Sn2K2Se5 (C2/c), (010) plane strained biaxially by +1% by PBEsol => hole mass (harmonic mean over directions) 0.905 m_e, energy relative to the unstrained cell 0.756 meV/atom, mean in-plane stress, positive in tension 0.419 GPa
HfSnO4 (P-4m2), on the lattice of HfTiO4 by PBE => lowest optical phonon at the zone centre (negative if imaginary) 55.08 cm⁻¹